Simulation summary

1. TaPt [P4/mmm], (110) surface, 9.9 Å film: r2SCAN density of states within about 0.2 eV of the Fermi energy 0.706 states/eV per atom
2. tetragonal CaZn2AlSi (100) surface [No. 119], film 10.0 angstroms in thickness: r²SCAN+rVV10 density of states within about 0.2 eV of the Fermi energy 0.343 states/eV per atom
3. monoclinic HfZrS2Se2 [No. 8], freestanding sheet, number of layers: 3: sX-LDA (remark: doubtful) electron affinity 5.36 eV
4. tetragonal Y3Co2Zn (110) surface [No. 123], film 7.1 angstroms in thickness: PBEsol average distance from each atom to its closest neighbor 2.768 Å, film thickness (nucleus to nucleus) 4.799 Å, shortest interatomic distance d_min 2.577 Å
5. monoclinic Sc3Cu4Si4 [No. 12], Al_Si defect (3-fold site), site fraction 1/12: r2SCAN density of states within about 0.4 eV of the Fermi energy 0.285 states/eV per atom
6. orthorhombic CdHfTiO5 [No. 36]: PBEsol (remark: doubtful) average electron effective mass 3.59 m_e
7. trigonal Al6P3AsSb2 [No. 156], Hg_Al defect (site 4 of 6), site fraction 1/18: PBEsol+D3(BJ) (remark: doubtful: it includes the strain energy of another functional's geometry) energy of substitution 0.92 eV
8. tetragonal Zr2RuZn (110) surface [No. 123], film 9.2 angstroms in thickness: PET-MAD-S 1.6 (machine-learned potential) surface energy 1.72 J/m2
9. orthorhombic Cu2SiO3 [No. 36], Al_Si defect, site fraction 1/6: r2SCAN total magnetic moment per cell 1 Bohr magnetons, largest local magnetic moment (spin contribution) 0.107 Bohr magnetons
10. tetragonal Ni5AsTe2 [No. 139], freestanding sheet, number of layers: 3: rVV10 (remark: doubtful) energy of cleavage 0.58 J/m2
11. NaSrCuF6 [P312], neutral F vacancy, 27-atom cell, from the pure elements: r2SCAN energy of formation 2.54 eV
12. orthorhombic GaAl6P2As5 [No. 44], S_As defect (site 4 of 5), site fraction 1/10: HSE06 calculated width of the largest electronic gap close to E_F 1.637 eV, calculated energy gap between occupied and unoccupied states 0.000 eV
13. rhombohedral Mg5Bi (10-10) surface [No. 155], film 6.4 angstroms in thickness: r2SCAN work function 3.45 eV
14. tetragonal CeCuOS (100) surface [No. 129], film 7.7 angstroms in thickness: PBEsol average distance from each atom to its closest neighbor 2.235 Å, film thickness (nucleus to nucleus) 5.933 Å, shortest interatomic distance d_min 2.213 Å
15. Hf3ZrN4 [R3m], neutral Hf vacancy (site 1 of 3), 32-atom cell: r2SCAN mean radial displacement of the defect's first coordination shell (positive outward) 0.162 Å, largest displacement of a host atom 0.211 Å
16. monoclinic SrLaO4 (010) surface [No. 8], film 8.1 angstroms in thickness: BLYP density of states within about 0.2 eV of the Fermi energy 1.175 states/eV per atom
17. monoclinic Y4Ni3PdSi2 [No. 8]: LDA (remark: doubtful: it includes the strain energy of another functional's geometry) E_form -0.75 eV/atom
18. cubic TaCoNiAl [No. 216]: r2SCAN density of states within about 0.4 eV of the Fermi energy 0.844 states/eV per atom
19. rhombohedral Cs5CuBi2 (10-10) surface [No. 166], film 5.6 angstroms in thickness: optB88-vdW (remark: doubtful: it includes the strain energy of another functional's geometry) surface energy 0.27 J/m2
20. 1T-hafnium ditelluride [No. 164], Mg_Hf defect, with 25% magnesium: MS-PBEl density of states within about 0.4 eV of the Fermi energy 0.457 states/eV per atom
21. tetragonal ZrTi2Mn (110) surface [No. 123], film 8.5 angstroms in thickness: r2SCAN work function 4.10 eV
22. rhombohedral BaPdAg2Ga4 (10-10) surface [No. 166], film 5.1 angstroms in thickness: LDA work function 3.70 eV
23. orthorhombic vanadia (100) surface [No. 59], film 7.1 angstroms in thickness: r2SCAN electron affinity 5.69 eV; vs experimental value: V2O5 (Pmmn): electron affinity 6.46 eV
24. orthorhombic Hf3Zr2TiAg6 [No. 35]: HSE06 density of states within about 0.4 eV of the Fermi energy 0.437 states/eV per atom, mixing energy relative to HfZrAg2 and HfTiAg2 in the P4mm structure 7.535 meV atom⁻¹
25. tetragonal HfPd2Ag [No. 123]: MS-B86bl density of states within about 0.4 eV of the Fermi energy 0.335 states/eV per atom
26. trigonal Mo2CoNi2Si4 (10-10) surface [No. 164], film 9.8 angstroms in thickness: r2SCAN work function 4.58 eV
27. rhombohedral MgPt3O8 [No. 166]: LDA Hill shear modulus 42.33 GPa, VRH Young's modulus 108.0 GPa, elastic tensor component C11 311.4 GPa, elastic tensor component C12 92.95 GPa, elastic tensor component C13 31.03 GPa, elastic tensor component C33 53.64 GPa
28. monoclinic In2AlGa3N6 [No. 6]: PET-MAD-S 1.6+D3(BJ) (machine-learned potential) Hill shear modulus 90.13 GPa, VRH Young's modulus 230.9 GPa, frequency of the highest optical mode at Γ in the computed cell 747.1 cm⁻¹, mixing energy relative to InGa2N3 and InAl2N3 in the Pmn21 structure -2.814 meV atom⁻¹, ν_H 0.281, Vickers hardness H_V from an empirical formula 13.61 GPa
29. YScIr [Pnma]: PBEsol density of states within about 0.4 eV of the Fermi energy 0.963 states/eV per atom, Hill shear modulus 17.48 GPa, VRH Young's modulus 49.49 GPa, ν_H 0.416, v_L (polycrystal) 3.779 km/s, polycrystalline transverse sound velocity 1.434 km/s
30. tetragonal Mg2Rh [No. 140], Ag_Mg defect, site fraction 1/16: r2SCAN a-axis lattice constant 6.145 Å, lattice parameter c 5.824 Å, ⟨d⟩ from the doped site to its 4 NNs 2.736 Å, relative change in volume per atom -0.353 %
31. monoclinic Li5AlS4 [No. 11], neutral V_S defect (site 2 of 3), 40-atom supercell, elemental reference states: PBEsol energy of formation 3.74 eV
32. hexagonal LuNiIn [No. 189]: PBEsol E_form -0.52 eV/atom